Computed values

| Compound | Symmetry | System | Theory | Remark | Result |
|---|---|---|---|---|---|
| reaction Mo(OH)* + H* → Mo* + H2O* on Mo/N-terminated β-Mo2N(001) | - | - | harmonic transition-state theory on r2SCAN+rVV10//rev-vdW-DF2 | the same calculation in rev-vdW-DF2 missed its lab check on barriers; the saddle is only one stage's, and another may be higher; a much lower path may exist; DFT didn't follow the whole path | log10(kf/s⁻¹) at 200 °C, per site at unit coverages -10.3; log10(kf/s⁻¹) at 300 °C, per site at unit coverages -6.4; log10(kf/s⁻¹) at 400 °C, per site at unit coverages -3.7; lg(k_rev/s⁻¹) at 300 °C, site-normalised, unit coverages 8.2 |
| bare Si(100), with buckled dimers (p(2×2)) | - | F atom (bonded to C, and to Si of the surface) of intact adsorbed CH3F, coverage 0.85 per nm² | r2SCAN on r2SCAN+rVV10 geometries | less sure, as electrons probably drifted into a level that the hole pulls down | QTAIM charge of F in the presence of the core hole, including the hole's charge -0.03 e; number of electrons gained by the adsorbate on core-hole formation from Bader analysis, which overestimates the charge transfer 0.32 |
| In-Ga-Zn oxide (amorphous, 2:2:1 metal atomic ratio) | - | O atom (bonded to 2 Ga and 2 Zn at 1.89 to 2.17 Å), quenched, defect-free, sample ID 6 | r2SCAN with semicore states | such values missed their lab check; a learned potential made the glass | oxygen-17 quadrupolar coupling C_Q 4.23 MHz |
| In-Ga-Zn oxide (amorphous, 2:1:3 metal atomic ratio) | - | Zn atom (bonded to 4 O at 1.94 to 2.21 Å), quenched, defect-free, sample ID 1 | r2SCAN with semicore states | such values missed their lab check; a learned potential made the glass | ⁶⁷Zn NMR quadrupolar coupling parameter C_Q 29.0 MHz |
| unsupported (100) nanosheet comprising 8 cationic layers of t-ZrO2 (P42/nmc) | - | indices for (a, b, c) = (3.6, 3.6, 5.2) Å, 1 NH3(ads) per 37 Å² on each side | r2SCAN on r2SCAN+rVV10 geometries | not checked against measurements | energy of the uncleaved crystal above the bulk monoclinic phase (space group P21/c) 79.8 meV per cation |
| B-doped Ge (Fd-3m, 3.4×10²⁰ cm⁻³, 0.781 at.% substitutional B) | - | regularly spaced neutral dopants, constrained to the pristine r2SCAN cell | DFT (r2SCAN) | not checked against measurements | calculated lattice-strain contribution to the doping-induced band gap change 0.025 eV |
| gaseous Y(hmds)3 | - | hmds: bis(trimethylsilyl)amido | PBE0-D3(BJ) | - | d(Y-N), centre to ligand 2.197 angstrom; intrinsic atomic orbital charge on the central Y 1.27 e; QTAIM charge on the central Y 2.15 e |
| m-HfO2 | - | point defect Ti_i | DFT (r2SCAN) | - | r_min(Ti–O), charge state q = +4 1.83 angstrom; r_min(Ti–O), charge state q = +1 2.02 angstrom; r_min(Ti–O), charge state q = -1 2.05 angstrom; r_min(Ti–O), charge state q = -2 2.07 angstrom |
| reaction TiClBr2(g) + e⁻ → TiBr2⁻(g) + Cl(g) | - | - | r2SCAN-D4//ωB97X-D3(BJ) | not checked against measurements; a ground state's spin is unsure | 0 K thermochemical threshold energy 3.12 eV |
| a-InZnO (In:Zn = 1:2) | - | O atom (bonded to 2 In and 2 Zn; 3.05 Å from the defect) at interstitial H (charge -1; as H on metal; nearest metals Zn at 1.6 Å, Zn at 1.8 Å, Zn at 2.3 Å, Zn at 3.1 Å and In at 3.3 Å) | LAK on r2SCAN geometries | such values missed their lab check; a learned potential made the glass; usually not the lowest form at this charge; includes a lasting rearrangement of the glass | oxygen-17 quadrupolar coupling C_Q 2.33 MHz |
| F replacing O in the TiN(001) / a-HfO2 / TiN(001) stack | - | mixed Hf/Ti site (2 Hf, 1 Ti), 2.0 Å from the electrode's outermost plane at interface 1, 8.6×10¹³ cm⁻² | hybrid DFT (HSE06) | one site in one model | number of electrons transferred from the defect to the electrode (Bader) 0.48; net Bader charge of the F atom -0.82 e |
| amorphous InGaZnO4 of low density (5.24 g/cm³) | - | Zn atom (neighbours O at 1.90, 1.99 and 2.12 Å; nearest metal In at 2.96 Å; 2.27 Å from the defect) at an O vacancy (charge +1; the missing O was bonded to 1 In and 3 Zn; nearest metals In at 1.9 Å, Zn at 2.3 Å, Zn at 2.3 Å, Zn at 2.5 Å and Ga at 3.8 Å) | DFT (r2SCAN) | not checked against measurements; a learned potential made the glass; the isotropic part lacks core polarization; this form is never the stable one in HSE06 | ⁶⁷Zn Fermi contact coupling constant 99.0 MHz; zinc-67 principal hyperfine parameter A of smallest magnitude 93.0 MHz; intermediate-magnitude principal component of the zinc-67 hyperfine interaction 95.0 MHz; largest-magnitude principal value of the ⁶⁷Zn hyperfine tensor 107 MHz |
| gaseous GeHF2Cl | - | name: chlorodifluorogermane | ωB97M-V//ωB97X-D3(BJ) | not checked against measurements | adiabatic ionization energy 12.00 eV; AEA 1.03 eV; anion VDE 3.20 eV |
| BaOs2P2 | I4/mmm | r2SCAN structure | DFT (r2SCAN) | - | average carrier speed at the Fermi level 5.24 ×10⁵ m/s |
| β-Si3N4 | P63/m, #176 | point defect Be_Si | DD-RSH-CAM | - | spectral width of the emission at T = 300 K (e⁻ capture, initial q = -1) 0.75 eV |
| Rh growth on Rh(111) by thermal ALD with alternating pulses of Rh(acac)3 and O3 | - | doses: 10 Pa for 2 s then 100 Pa for 10 s, with 5 s purges, acac: acetylacetonate | a mean-field microkinetic model on r2SCAN+rVV10//rev-vdW-DF2 (worse than guessing on published processes) | this model missed its lab check; the model has no sink for the precursor's carbon, so any that stays limits growth; the slab's lower magnetic state isn't used; self-limited growth | net Rh atom uptake per ALD cycle at 200 °C 0.94 atoms/nm²; net Rh atom uptake per ALD cycle at 300 °C 1.0 atoms/nm²; net Rh atom uptake per ALD cycle at 400 °C 1.1 atoms/nm² |
| the reaction O2* → 2 O* on Cu(111) | - | - | harmonic transition-state theory on optB88-vdW//rev-vdW-DF2 | the same calculation in rev-vdW-DF2 missed its lab check on barriers | log10 of the forward rate constant in s⁻¹ at 200 °C 12.4; log10 of the forward rate constant in s⁻¹ at 300 °C 12.5; log10 of the forward rate constant in s⁻¹ at 400 °C 12.6; lg(k_rev/s⁻¹) at 300 °C, site-normalised, unit coverages -8.7; log10 γ at 300 °C, γ = reaction probability per gas-surface collision 0.0 |
| C15 ScIr2 | Fd-3m | r2SCAN structure | LAK | the lattice has imaginary phonons at 295 K in one or more functionals | average carrier speed at the Fermi level 3.11 ×10⁵ m/s |
| polar orthorhombic (Pca21) HfO2 with Mg on 3.12% of the cation sites and compensating vacancies on 1.56% of the O sites | - | stress-free, one quasi-random Hf31MgO63 cell, uniform polarization reversal through the tetragonal structure | DFT (PBEsol) | not checked against measurements | switching barrier Eb 62.3 meV per formula unit; E_reversed − E_initial (dopants fixed in place) 8.6 meV per formula unit; ferroelectric polarization Ps along c, half of the total reversal 2P_s 50.5 μC/cm² |
| reactant-side complex along the gas-phase abstraction path from TiCl4 + SiCl3 to TiCl3 + SiCl4 | - | 2S+1 = 2 | PW6B95-D3(BJ)//ωB97X-D3(BJ) | not checked against measurements | ΔH_298 with respect to the isolated reactants -23.7 kJ/mol |
| polar orthorhombic (Pca21) Hf0.5Zr0.5O2 with Gd on 6.25% of the cation sites and compensating vacancies on 1.56% of the O sites | - | (111) film at -3% biaxial strain, one quasi-random Hf15Zr15Gd2O63 cell | DFT (PBEsol) | not checked against measurements | direction-averaged clamped-strain static permittivity 24.5; static dielectric constant perpendicular to the film plane at constant strain 25.3; ε∞ (mean) 5.27; ε11^S (static, a = long axis) 20.4; low-frequency dielectric constant along [010], clamped cell 24.9; low-frequency dielectric constant along [001], the polar axis, at constant strain 28.3 |
| hexagonal C1 Si1 | P63mc, #186 | Ni_i at the C-terminated core of the 30° Shockley partial of a basal-plane dislocation, 4H polytype, Burgers vector 1/3⟨1-100⟩, line along ⟨11-20⟩, glide plane (0001), core structure: glide set, with its core atoms paired along the line, one defect per 12.3 Å of line | DFT (r2SCAN) | - | dNN(Ni) at the dislocation core, q = 0 1.85 angstrom; Löwdin Q(Ni), core site, charge state 0 0.80 e; separation between the most favourable binding site and the centre of the dislocation core in charge state 0 1.3 angstrom; Voronoi excess volume, before segregation, of its most favourable core site at charge 0 3.8 % |
| interstitial carbon at the coincidence-lattice interface between Si-terminated NiSi2(111) and Si-terminated 3C-SiC(111) | - | solute coverage 1 atom per 1.13 nm², 9:13 coincidence cell, 13.9° rotation, SiC strained 2.9% and 2.9% | RPBE | the same calculation in r2SCAN missed its lab check; an idealized interface, with no sites tried inside the SiC; the conductor would break within itself first | Δ(2γ_int) per solute atom in the Rice-Wang model, solute on the NiSi2 fracture surface (negative = embrittling) 0.36 eV |
| zb-GaN:Mg,Nb with Mg on 33.3% and Nb on 16.7% of cation sites | - | stress-free, Ga24Mg16Nb8N48 SQS supercell, one configuration | r2SCAN+rVV10 | not checked against measurements | energy referenced to the wurtzite polymorph 58.8 meV per formula unit |
| Pca2₁ Hf0.5Zr0.5O2 with Ga on 12.5% and Ta on 12.5% of the cation sites | - | stress-free, one SQS (Hf12Zr12Ga4Ta4O64), homogeneous switching, polar layers become spacers and spacers become polar | HSE06 on r2SCAN+rVV10 geometries | not checked against measurements; may be too low, as this method's own top may lie elsewhere; another path to the same state is lower | switching barrier Eb 3.0 meV per formula unit |
| the reaction MoCp(CO)2(NO)* → Mo(CO)2(NO)* + (Cp)* on Mo(321) | - | - | r2SCAN+rVV10//rev-vdW-DF2 | this method puts whole depositions too far uphill | energy change of the surface reaction, each species adsorbed on its own -0.93 eV |
| reaction Ru(dmbd)(CO)3* + O* → Ru(dmbd)(CO)2* + CO2* on Ru(0001) precovered with 5.0 O per nm² | - | 1.59 nm² cell, dmbd: 2,3-dimethylbutadiene | r2SCAN+rVV10//rev-vdW-DF2 | the same calculation in rev-vdW-DF2 missed its lab check on clean surfaces' barriers; only an estimate, as no saddle converged; the clean surface's cell may differ in width; the clean surface's value is doubtful | difference in gas-referenced transition-state energy between the covered and clean surfaces (covered − clean) 1.50 eV |
| In-Ga-Zn oxide (amorphous, 4:2:3 metal atomic ratio) | - | In atom (bonded to 6 O at 2.08 to 2.24 Å), quenched, defect-free, sample ID 5 | LAK on r2SCAN geometries | such values missed their lab check, which had only other elements; a learned potential made the glass | ¹¹⁵In NMR quadrupolar coupling parameter C_Q -229 MHz |
| the reactant complex of the gas-phase addition MoO2Cl2 + NH3 → MoO(NH2)(OH)Cl2 | - | singlet | ωB97X-D3(BJ) | - | entropy with respect to the infinitely separated reactants (298 K, 1 bar) -143.4 J/(mol K); net charge of the first reactant fragment from Hirshfeld population analysis -0.27 e |
| a-In2O3 with interstitial O | - | at a site where it relaxes in charge state 0 to a peroxide ion, with O–In bonds of 2.22, 2.28 and 2.34 Å on one O and 2.15 and 2.51 Å on the other | DD-PBE0 | a learned potential made the glass; not checked against measurements, and a related check on crystals missed; a single hole may be bound too weakly; one site in one model | correlation energy U -0.50 eV |
| the gas-phase reaction SiMe3(OSiH3) → SiMe2(OSiH3) + Me | - | - | a collision-limit estimate on ωB97M-V//PBE0-D3(BJ) | not checked against measurements | upper bound on log10(k∞/s⁻¹) at 200 °C -25.5; upper bound on log10(k∞/s⁻¹) at 300 °C -17.8; upper bound on log10(k∞/s⁻¹) at 400 °C -12.3 |
| clean (10-10) surface of AlN | - | C atom (in C4H12NSi; bonded to 3 H and N; one of 2 alike) of reacted SiMe2(NMe2)2 (split into C4H12NSi (on Al and N) and C2H6N (on Al)), surface coverage 1.08 nm⁻² | r2SCAN+rVV10 | other products may be lower | d(C–H) 1.09 angstrom; d(C–N) 1.48 angstrom; vertical offset Δz from the highest non-H atom of the pre-adsorption surface 2.7 angstrom |